Simulation summary

a •N≡Ga2Al dangling bond with an added F, near the interface of SiO2 on polar-face Al0.25Ga0.75N (depth 1.1 Å in the Al0.25Ga0.75N, N-polar (000-1) face against SiO2, interface 2) was studied in HISS (remark: one site in one model; a lower structure may be missing; the passivant doesn't stay bonded at the defect; the defect moves or rebonds away from this site; the same calculation in HSE06 missed its lab check), where its 0/-1 trap level above the Al0.25Ga0.75N valence band edge equals 2.43 eV and its -1/-2 trap level above the Al0.25Ga0.75N valence band edge equals 2.79 eV. Within HISS, a Ga dangling bond (backed by three N) with added SH near the interface of Al2O3 on Al0.25Ga0.75N(0001) (depth 0.8 Å in the Al0.25Ga0.75N, Ga-polar (0001) face against Al2O3, interface 1) (remark: one site in one model; a lower structure may be missing; the passivant also bonds to other atoms; the passivant doesn't stay bonded at the defect; the defect moves or rebonds away from this site; a nearby site is lower; a lower state of another sort isn't counted; its depth differs with its charge; the same calculation in HSE06 missed its lab check) is found to have a +2/+1 trap level above the Al0.25Ga0.75N valence band edge of 1.11 eV and a +1/0 trap level above the Al0.25Ga0.75N valence band edge of 1.83 eV. an N dangling bond (backed by two Si) near the interface of Si3N4 on the polar faces of Al0.25Ga0.75N (4.6 Å into the amorphous Si3N4 from interface 2, the N face, (000-1), of Al0.25Ga0.75N against Si3N4) was studied in HSE06 hybrid DFT (remark: one site in one model; this method missed its lab check), where its 0/-1 trap level above the Al0.25Ga0.75N valence band edge equals 1.59 eV.